PBEsol predicts that the band of the O-H stretch of OH bonded to Hf and Si (one mode per cell) at the reacting site before the step O-Hf(OMe)3* + H2O → O-Hf(OH)(OMe)2* + MeOH (earlier: Hf(OMe)4 monomer binds at O-H and loses OMe as MeOH) on α-cristobalite SiO2(101) with a single-silanol density of 4.9 nm⁻² (1.6 nm² cell) has a mean length of the stretching bonds of 0.985 Å.
PBEsol predicts that the band of the C-H stretch of CH3 bonded to N (mixed with the antisymmetric C-H stretch of CH3 bonded to N; the higher in wavenumber of 2 such; 2 modes per cell) at the reacting site before the step N-Hf(NH2)(NMe2)2* + NH3 → N-Hf(NH2)2(NMe2)* + HNMe2 (earlier: Hf(NMe2)4 binds at N-H and loses NMe2 as HNMe2, then NH3 replaces the grafted group's NMe2 with NH2, releasing HNMe2) on β-Si3N4(0001) with surface densities of 6.0 nm⁻² for NH2 and 6.0 nm⁻² for NH (1.5 nm² cell) has a mean length of the stretching bonds of 1.104 Å.